DFT results

Crystal & Symmetry & System & Functional & Remark & Result \\
\hline
Na2ZnV3O8 & R-3m & - & PBE+U & - & maximum site-projected spin moment 1.040 μB \\
La2FeScO6 & P4/mmm & at 10 GPa & r2SCAN meta-GGA & doubtful & maximum site-projected spin moment 2.294 μB \\
Mn2SeTe & P2/m & uniaxially strained by +3% along [001] & r2SCAN meta-GGA & - & maximum site-projected spin moment 4.398 μB; strain energy per atom 5.923 meV/atom; uniaxial stress σ (positive in tension) 2.648 GPa \\
MnFe2F9 & C2/m & - & r2SCAN meta-GGA & - & maximum site-projected spin moment 4.320 μB \\
EuGa4 & I4/mmm & +4.5% (001) biaxial strain & LAK & - & maximum site-projected spin moment 6.443 μB \\
Mn2RhNiAs2 & Pm & - & DFT (PBE) & - & maximum site-projected spin moment 3.430 μB \\
Rb2NiF5 & Cmcm & - & PBE+U & - & maximum site-projected spin moment 1.010 μB \\
Sr2MnFeO5 & Fmmm & - & PBE+U & - & maximum site-projected spin moment 4.160 μB \\